PET-OMat-S (machine-learned potential) run on lanthanum copper silicide (La2Cu3Si) in P6_3/mmc, No. 194, neutral V_Si defect, 36-atom cell, from the pure elements finished: E_form = 2.20 eV
GGA-PBEsol run on corundum-type vanadium sesquioxide in R-3c, No. 167 finished: net magnetic moment μ = 0.44 μ_B/atom
AM05 run on L12 Ni3Ge in Pm-3m finished: average DOS within approximately ±0.4 eV of the Fermi level = 0.685 states/eV per atom
GGA-PBEsol run on NiAs-type aluminum phosphide in P6_3/mmc, No. 194, Ni_Al defect, 1 in 18 finished: ΔE_sub = 0.79 eV
r2SCAN+rVV10 run on Ni5As2 in Ibam, (010) surface, 11.2 Å film finished: average DOS within approximately ±0.2 eV of the Fermi level = 0.631 states/eV per atom
r²SCAN run on strontium copper zinc germanide (SrCuZnGe2), slab model of the (100) surface, about 9 Å thick (on the ordered crystal's own axes), with Ag for the outermost Zn finished: calculated band gap = 0.00 eV
HSE12s run on hafnium zirconium bismuth antimonide (HfZrBiSb) in P-3m1, No. 164, (11-20) surface, 4.1 Å film finished: calculated band gap = 0.00 eV
r2SCAN+rVV10 run on In7P3As4 in Imm2, neutral H interstitial, 28-atom cell, from the pure elements (remark: doubtful) finished: E_form = 1.70 eV
r²SCAN run on In4AlPAs4 (100) in I-4m2, No. 119, 4.2 Å film finished: E_vac − E_VBM = 5.42 eV
vdW-DF-cx run on CuAlSTe in I2_12_12_1, No. 24, Ge_Al defect, 1 in 8 (remark: doubtful: it includes the strain energy of another functional's geometry) finished: ΔE_sub = 1.93 eV
HSE06+D3(BJ) run on indium aluminum telluride (InAlTe3) in R3m, No. 160, 2D form, 1 layer (remark: doubtful) finished: work function Φ = 5.49 eV
r²SCAN run on ScNi4Au in F-43m, neutral Ni-on-Au antisite, 24-atom cell, from the pure elements finished: E_form = 0.82 eV